{"compound": "monoclinic AsBiS6Sb2", "space_group": "Cm", "method": "r2SCAN+D3(BJ)", "V/N [Å3/atom]": 24.9}
{"compound": "orthorhombic B2FeNi", "space_group": "Pmc21", "system": "(010) surface, 11.7-Å-thick slab", "method": "GGA-PBEsol", "remark": "doubtful", "DOS within ~0.2 eV of E_F [states/eV per atom]": 0.648}
{"compound": "orthorhombic NiSi2Ti", "space_group": "Pmn21", "system": "(100) surface, 5.7-Å-thick slab", "method": "r²SCAN", "workfunction [eV]": 4.48}
{"compound": "wurtzite gallium monoarsenide", "space_group": "P63mc", "system": "(11-20) surface, 8.1-Å-thick slab", "experiment": "GaAs (F-43m): electron affinity 4.07 eV (300 K)", "method": "GGA-PBE", "electron affinity χ [eV]": 3.81}